First-principles data

Compound; Space group; Theory; Static dielectric constant
YCuOSe; P4/nmm; r²SCAN; 19.0
Sr2LaCu2GaO7; Ima2; r²SCAN and HSE06; 13.8